Task: estimate the DFT-r2SCAN result for neutral antisite vanadium on the Ti sublattice in TiVFeCo (space group #216) (32 atoms/cell) (remark: doubtful).
Answer: avg. 1NN radial relaxation around the defect (+ outward, − inward) -0.001 Å and maximum host-atom displacement 0.040 Å

Q: What does DFT-r2SCAN give for a neutral V_{Ir} center (site 1 of 2) in Ir3CuAl4 (space group #123) (32 atoms/cell)?
A: The avg. 1NN radial relaxation around the defect (+ outward, − inward) is -0.084 Å and the maximum host-atom displacement is 0.084 Å.

Task: estimate the DFT-r2SCAN result for a neutral Ir vacancy in LaIrAuAl5 (space group Imm2) (32-atom cell).
Answer: avg. 1NN radial relaxation around the defect (+ outward, − inward) -0.018 Å and maximum host-atom displacement 0.351 Å

Task: estimate the DFT-r2SCAN result for a neutral Sb_{As} center (site 3 of 3) in Al7As3Sb4 (space group #160) (42 atoms/cell).
Answer: avg. 1NN radial relaxation around the defect (+ outward, − inward) 0.141 Å and maximum host-atom displacement 0.174 Å

Task: estimate the DFT-r2SCAN result for a neutral V_{Sr} center in Sr2Ir3CuGa4 (space group #115) (30 atoms/cell).
Answer: avg. 1NN radial relaxation around the defect (+ outward, − inward) -0.040 Å and maximum host-atom displacement 0.107 Å

Task: estimate the DFT-r2SCAN result for a neutral Cu_{P} center (7-fold site) in Ca3Mg2Cu2P4 (space group #164) (33 atoms/cell).
Answer: avg. 1NN radial relaxation around the defect (+ outward, − inward) 0.070 Å and maximum host-atom displacement 0.554 Å

Q: What does DFT-r2SCAN give for a neutral Ga vacancy (next to 3 As and 1 P) in Ga3AlPAs3 (space group P3m1) (32-atom cell)?
A: The avg. 1NN radial relaxation around the defect (+ outward, − inward) is -0.078 Å and the maximum host-atom displacement is 0.107 Å.

Q: What does DFT-r2SCAN give for a neutral Ti-on-Mn antisite in TiMnRuSi (space group F-43m) (32-atom cell)?
A: The avg. 1NN radial relaxation around the defect (+ outward, − inward) is 0.088 Å and the maximum host-atom displacement is 0.092 Å.